Crystal & Space group & System & Functional & Result & observed \\
\hline
K$_{4}$FeTe$_{3}$ (potassium iron telluride) & P2$_{1}$3, No. 198 & - & r²SCAN+rVV10 & density 3.27 g/cm³; energy above competing phases 48 meV/atom; cohesive energy 2.95 eV/atom & - \\
CoGeNS2 & P21/c & - & r²SCAN+rVV10 & density 4.68 g/cm³; energy above competing phases 168 meV/atom; cohesive energy 4.24 eV/atom & - \\
fergusonite YNbO4 & C2/c & - & DFT (r2SCAN) & density 5.53 g/cm³; energy above competing phases -113 meV/atom; cohesive energy 7.12 eV/atom & density 5.52 g/cm³ \\
Cu$_{2}$RuTe$_{3}$ (copper ruthenium telluride) & Pmn2$_{1}$, No. 31 & nonmagnetic calculation & r²SCAN+rVV10 & density 8.26 g/cm³; cohesive energy 3.92 eV/atom; states at Fermi level 0.066 per eV per atom & - \\
Nb3MnC & P4/nmm & - & DFT (r2SCAN) & density 7.84 g/cm³; energy above competing phases 131 meV/atom; cohesive energy 6.26 eV/atom; states at Fermi level 0.67 per eV per atom & - \\
SrGa2TiO6 & C2/c & no spin & DFT (r2SCAN) & density 4.90 g/cm³; cohesive energy 5.66 eV/atom & - \\
VO (vanadium(II) oxide) & P6$_{3}$/mmc, No. 194 & - & DFT (r2SCAN) & density 5.70 g/cm³; energy above competing phases 25 meV/atom & VO (cubic, defect NaCl type, Fm-3m): density 5.76 g/cm³ \\
TiNiGe (titanium nickel germanide) & Pnma, No. 62 & - & DFT (r2SCAN) & density 7.23 g/cm³; energy above competing phases 48 meV/atom; cohesive energy 5.11 eV/atom; states at Fermi level 0.12 per eV per atom & density 7.11 g/cm³ (NiTiSi type, 293 K, X-ray density, X-ray diffraction) \\
TlRuO$_{4}$ (thallium ruthenium oxide) & I4$_{1}$/a, No. 88 & - & DFT (r2SCAN) & density 5.97 g/cm³; energy above competing phases 95 meV/atom; cohesive energy 4.15 eV/atom; states at Fermi level 0.34 per eV per atom & - \\
Zn$_{2}$FeScO$_{5}$ (zinc iron scandium oxide) & Pm, No. 6 & - & r²SCAN+U & density 4.97 g/cm³; energy above competing phases 18 meV/atom & - \\
Na$_{2}$TeO$_{4}$ (sodium tellurate(VI)) & Pbcn, No. 60 & - & r²SCAN+rVV10 & density 4.40 g/cm³; energy above competing phases -17 meV/atom; cohesive energy 3.91 eV/atom & density 4.28 g/cm³ (orthorhombic, measured density) \\
ordered GeSe$_{0.5}$S$_{0.5}$ & P2$_{1}$/c, No. 14 & - & rev-vdW-DF2 & density 4.86 g/cm³; energy above competing phases 15 meV/atom & - \\
MgAl2SiO6 & R-3 & - & DFT (r2SCAN) & density 3.88 g/cm³; cohesive energy 6.13 eV/atom & - \\
XeBr$_{2}$ (xenon(II) bromide) & P4/m, No. 83 & - & r²SCAN+rVV10 & density 3.64 g/cm³; cohesive energy 1.02 eV/atom & - \\
As12 Ba3 Co4 Fe8 K3 & Cmmm, No. 65 & - & DFT (r2SCAN) & density 5.54 g/cm³; energy above competing phases 30 meV/atom; cohesive energy 3.82 eV/atom; states at Fermi level 0.38 per eV per atom & - \\
CaMgTe2 & R-3m & - & r²SCAN+rVV10 & density 4.59 g/cm³; energy above competing phases 34 meV/atom; cohesive energy 3.70 eV/atom & - \\